Computed values

Calculations on P63mc BeO(10-10) on R-3m KTbS2(10-14) with r²SCAN+rVV10 yield a work per unit area to separate the interface into two free surfaces of 1.14 J/m², a shortest film–substrate distance of 2.29 Å and an interface dipole Δ of 0.564 eV.

With r²SCAN+rVV10, we obtain for Nb4O5(101) (P4_2/nmc) covered by Co2FeAl(111) (Fm-3m) a work per unit area to separate the interface into two free surfaces of 3.03 J/m², a shortest film–substrate distance of 1.92 Å and a work function difference (film minus the substrate) of 0.698 eV.

With r²SCAN+rVV10, we obtain for Ba2SnO4(001) (I4/mmm) covered by AuSn4(010) (Ccce) (remark: this method failed a lab check: work of separation) a work per unit area to separate the interface into two free surfaces of 0.642 J/m².

With r²SCAN+rVV10, we obtain for Fd-3m Si(100) on I41/amd In2S3(001) a work per unit area to separate the interface into two free surfaces of 1.29 J/m², a shortest film–substrate distance of 2.15 Å and an interface dipole Δ of 0.183 eV.

Calculations on Fm-3m Ag(110) on P21/m Ta2Se3(10-1) with r²SCAN+rVV10 yield a work per unit area to separate the interface into two free surfaces of 0.882 J/m², a shortest film–substrate distance of 2.67 Å and a work function difference (film minus the substrate) of -0.304 eV.

Calculations on Ni3Ge(100) (Pm-3m) covered by In(001) (I4/mmm), coincidence cell 4 with r²SCAN+rVV10 yield a work per unit area to separate the interface into two free surfaces of 3.08 J/m², a shortest film–substrate distance of 2.42 Å and a work function difference (film minus the substrate) of -1.03 eV.

With r²SCAN+rVV10, we obtain for MoSe2(0001) (P6_3/mmc) covered by GeSe(100) (Pnma), coincidence cell 2 a work per unit area to separate the interface into two free surfaces of 0.398 J/m², a shortest film–substrate distance of 3.42 Å and an interface dipole Δ of -0.0202 eV.

With r²SCAN+rVV10, we obtain for Ag3Sn(001) (Pmmn) covered by RhSi(100) (P2_13) a work per unit area to separate the interface into two free surfaces of 1.87 J/m², a shortest film–substrate distance of 2.59 Å and a work function difference (film minus the substrate) of 0.102 eV.

Calculations on ZrO2(100) (Pca2_1) covered by Ba3SiO5(001) (I4/mcm) with r²SCAN+rVV10 yield a work per unit area to separate the interface into two free surfaces of 1.31 J/m², a shortest film–substrate distance of 1.95 Å and an interface dipole Δ of -3.67 eV.

With r²SCAN+rVV10, we obtain for Ba4Sb2O(001) (I4/mmm) covered by Na2PtO2(011) (Immm) a work per unit area to separate the interface into two free surfaces of 0.979 J/m², a shortest film–substrate distance of 2.68 Å and an interface dipole Δ of -2.16 eV.

With r²SCAN+rVV10, we obtain for Pt2Ge3(201) (Pnma) covered by Na(110) (Im-3m), coincidence cell 4 a work per unit area to separate the interface into two free surfaces of 1.47 J/m², a shortest film–substrate distance of 2.86 Å and a work function difference (film minus the substrate) of -1.80 eV.

Calculations on Fm-3m Ag(111) on Pnna SnWO4(010) with r²SCAN+rVV10 (remark: this method failed a lab check: work of separation) yield a work per unit area to separate the interface into two free surfaces of 0.573 J/m².

Calculations on AlF3(10−10) covered by In(101) with r²SCAN+rVV10 (remark: this method failed a lab check: a work of adhesion's change between two substrates) yield a reversible work per unit area to separate the interface into two free surfaces of 0.150 J/m², a work of adhesion Wad (at most 2γ_metal) of 0.154 J/m² and a Young's contact angle of 135 °.

With r²SCAN+rVV10, we obtain for SrTiO3(100) (Pm-3m) covered by Er2O2Se(01-11) (P-3m1) a work per unit area to separate the interface into two free surfaces of 1.65 J/m², a shortest film–substrate distance of 2.00 Å and an interface dipole Δ of -0.133 eV.

Calculations on BaTe(100) (Fm-3m) covered by Ca2Al2O5(010) (Ima2) with r²SCAN+rVV10 yield a work per unit area to separate the interface into two free surfaces of 0.919 J/m², a shortest film–substrate distance of 2.48 Å and an interface dipole Δ of 0.478 eV.

With r²SCAN+rVV10, we obtain for Ag2SeO4(011) (Fddd) covered by Mo3B2(201) (P4/mbm) (remark: this method failed a lab check: work of separation) a work per unit area to separate the interface into two free surfaces of 2.54 J/m².